Simulation summary

Crystal  Space group  Case  Functional  E_vac − EF [eV]
TaNb2C2(01-15)  R-3m  -  r2SCAN meta-GGA  4.05
AuSb(100)  Fm-3m  -  r2SCAN meta-GGA  4.59
HfRh  Pm-3m  (110) surface  r2SCAN meta-GGA  4.02
BaZn3Al2(11-20)  P6/mmm  -  r2SCAN+rVV10  3.40
Y5Ir4Ge10(100)  P4/mbm  -  r2SCAN meta-GGA  4.12
Ti4SiN2(023)  Cmcm  -  DFT (PBEsol)  3.60
ScIrGe(112)  Pnma  -  r2SCAN meta-GGA  4.19
Lu2Mo2C3(10-1)  C2/m  -  r2SCAN meta-GGA  4.17
Pb2Se3  P-3m1  (11-21) surface  r2SCAN+rVV10  4.71
CaCuGa4  Cmcm  (110) surface  r2SCAN meta-GGA  3.67
Fe5B2(061)  Cmmm  -  r2SCAN meta-GGA  4.81
Co2ZnSi(110)  P4/mmm  non-spin-polarized  DFT (PBEsol)  4.92